We ran r²SCAN on CrGe (Amm2) and found that its mean Cr Bader volume is 11.5 Å³ and its mean Ge Bader volume is 20.9 Å³.
When MgNi3Al2 (P4/mmm) is calculated with r²SCAN, the mean Mg Bader volume is 5.5 Å³, the mean Ni Bader volume is 19.2 Å³ and the mean Al Bader volume is 5.7 Å³.
When C2H3BF4LiN (P21/c) is calculated with r²SCAN+rVV10, the mean Li Bader volume is 3.1 Å³, the mean B Bader volume is 1.0 Å³, the mean C Bader volume is 9.5 Å³, the mean N Bader volume is 22.9 Å³, the mean H Bader volume is 6.0 Å³ and the mean F Bader volume is 15.9 Å³.
When Ir9Y2Sr (R-3m, no. 166) is calculated with r²SCAN, the mean Sr Bader volume is 15.6 Å³, the mean Y Bader volume is 14.2 Å³ and the mean Ir Bader volume is 18.9 Å³.
We ran r²SCAN on Sc3TeSe (P21/m) and found that its mean Sc Bader volume is 15.3 Å³, its mean Te Bader volume is 37.5 Å³ and its mean Se Bader volume is 29.5 Å³.
We ran r²SCAN+rVV10 on C8H10CuN4O6 (P-1, no. 2) and found that its mean Cu Bader volume is 10.6 Å³, its mean C Bader volume is 8.1 Å³, its mean O Bader volume is 16.7 Å³, its mean N Bader volume is 13.1 Å³ and its mean H Bader volume is 3.5 Å³.
When hcp holmium is calculated with r²SCAN, the mean Ho Bader volume is 31.6 Å³.
We ran r²SCAN on Ni2MgP (Pnma, no. 62) and found that its mean Mg Bader volume is 5.4 Å³, its mean Ni Bader volume is 14.2 Å³ and its mean P Bader volume is 16.4 Å³.
When Cu6Au3Zn (P21/m) is calculated with r²SCAN, the mean Cu Bader volume is 11.4 Å³, the mean Au Bader volume is 18.3 Å³ and the mean Zn Bader volume is 12.0 Å³.
When Sn6Au3Rh (P21/c, no. 14) is calculated with r²SCAN, the mean Rh Bader volume is 19.6 Å³, the mean Au Bader volume is 24.6 Å³ and the mean Sn Bader volume is 22.5 Å³.
We ran r²SCAN on Rb2Li4Gd4S9 (C2/m) and found that its mean Rb Bader volume is 27.6 Å³, its mean Li Bader volume is 3.6 Å³, its mean Gd Bader volume is 16.9 Å³ and its mean S Bader volume is 34.2 Å³.
We ran r²SCAN on GaPtTa (P63/mmc, no. 194) and found that its mean Ta Bader volume is 14.0 Å³, its mean Pt Bader volume is 20.8 Å³ and its mean Ga Bader volume is 12.4 Å³.
When Be5Pd (F-43m, no. 216) is calculated with r²SCAN, the mean Pd Bader volume is 26.0 Å³ and the mean Be Bader volume is 2.6 Å³.
We ran r²SCAN+U on Sr4Fe3O10 (P-1) and found that its mean Sr Bader volume is 16.6 Å³, its mean Fe Bader volume is 7.5 Å³ and its mean O Bader volume is 14.2 Å³.
We ran r²SCAN on BiGd3O3 (C2/m, no. 12) and found that its mean Gd Bader volume is 16.7 Å³, its mean Bi Bader volume is 41.6 Å³ and its mean O Bader volume is 15.2 Å³.
When MgCa2Rb3Cl9 (P-3m1, no. 164) is calculated with r²SCAN+rVV10, the mean Rb Bader volume is 29.9 Å³, the mean Ca Bader volume is 12.4 Å³, the mean Mg Bader volume is 5.4 Å³ and the mean Cl Bader volume is 33.6 Å³.
When ZrNbNiP (P21/m) is calculated with r²SCAN, the mean Zr Bader volume is 14.0 Å³, the mean Nb Bader volume is 15.0 Å³, the mean Ni Bader volume is 15.6 Å³ and the mean P Bader volume is 17.6 Å³.
When HfCo2P2 (I4/mmm) is calculated with r²SCAN, the mean Hf Bader volume is 12.7 Å³, the mean Co Bader volume is 10.4 Å³ and the mean P Bader volume is 14.4 Å³.
We ran r²SCAN on AlRe3Y2 (P63/mmc, no. 194) and found that its mean Y Bader volume is 14.5 Å³, its mean Re Bader volume is 24.2 Å³ and its mean Al Bader volume is 10.0 Å³.
When BaS2O7 (P-1) is calculated with r²SCAN, the mean Ba Bader volume is 25.7 Å³, the mean S Bader volume is 3.8 Å³ and the mean O Bader volume is 17.2 Å³.
When Si2BP (I-42d, no. 122) is calculated with r²SCAN, the mean Si Bader volume is 8.8 Å³, the mean B Bader volume is 18.2 Å³ and the mean P Bader volume is 25.0 Å³.
When NH4H2PO2 (Cmme, no. 67) is calculated with r²SCAN+rVV10, the mean N Bader volume is 15.6 Å³, the mean H Bader volume is 4.3 Å³, the mean P Bader volume is 4.6 Å³ and the mean O Bader volume is 17.3 Å³.
When AlNiTe (R3m, no. 160) is calculated with r²SCAN+rVV10, the mean Ni Bader volume is 16.4 Å³, the mean Al Bader volume is 6.6 Å³ and the mean Te Bader volume is 35.8 Å³.
When Cr3WB4 (Imm2, no. 44) is calculated with r²SCAN, the mean W Bader volume is 12.6 Å³, the mean Cr Bader volume is 8.8 Å³ and the mean B Bader volume is 8.0 Å³.